Calculated properties

Q: What does r2SCAN give for an O atom (of a hydroxyl; neighbours In at 2.09 Å (which has 5 O), Zn at 2.09 Å (4 O), In at 2.27 Å (6 O); H at 1.001 Å; 1.0 Å from the defect) at interstitial H (charge +1; as a hydroxyl; nearest metals In at 2.4 Å, In at 2.7 Å, Zn at 2.8 Å, Ga at 2.8 Å and In at 2.9 Å) in non-crystalline InGaZnO4 (remark: not checked against measurements; a learned potential made the glass; without the cell's charged background, about 0.2 eV higher per unit of positive charge; with the core hole its sign may differ)?
A: The O 1s binding energy shift in the initial-state approximation, relative to the O mean in the pristine film is 0.99 eV and the initial-state O 1s core-level binding energy shift relative to the same atom in the defect-free structure is 1.60 eV.